- monoclinic LaTaO4 in P21/c: WC (remark: doubtful: it includes the strain energy of another functional's geometry) enthalpy of formation -3.4 eV/atom
- LaIrGa2 in Cmcm: LDA (remark: doubtful: it includes the strain energy of another functional's geometry) enthalpy of formation -0.7 eV/atom
- HfNi6Zn in P-6m2: OFR2 (remark: doubtful: it includes the strain energy of another functional's geometry) enthalpy of formation -0.3 eV/atom
- MgTaOs2 in P4/mmm: HSE06 enthalpy of formation -0.3 eV/atom
- In2Au4SbBi in Cmme: r2SCAN (remark: doubtful: it includes the strain energy of another functional's geometry) enthalpy of formation -0.1 eV/atom
- SnBr2 in P-3m1: r2SCAN+rVV10 enthalpy of formation -1.0 eV/atom; vs experiment: SnBr2 (Pnma): formation enthalpy = -63.6 kcal/mol (single crystal, 298 K)
- Ba3Ti2O3S4 in P6_3: HSE06 enthalpy of formation -2.5 eV/atom
- ZrTiFe2Ir2Ga2 in I222: PBEsol enthalpy of formation -0.5 eV/atom
- MgCd2ZnTe4 in P-42m: PBEsol enthalpy of formation -0.5 eV/atom
- W2SSe3 in Pmm2: HSE06 (remark: doubtful: it includes the strain energy of another functional's geometry) enthalpy of formation -0.7 eV/atom
- In3Ga5Sb5As3 in Pmm2: r2SCAN enthalpy of formation -0.3 eV/atom
- MgSc2SiO6 in R-3: RPA@r2SCAN enthalpy of formation -3.3 eV/atom
- Nb3V3Fe2 in Fmmm, Fmmm order with 75% unlike pairs: RPA@r2SCAN enthalpy of formation 0.0 eV/atom
- Pb3HgTe4 in P4/mmm: PET-MAD-S 1.6 (machine-learned potential) enthalpy of formation -0.4 eV/atom
- YNiIn in C2/m: r2SCAN enthalpy of formation -0.5 eV/atom
- MnCoAl2 in P4/mmm: PBEsol enthalpy of formation -0.4 eV/atom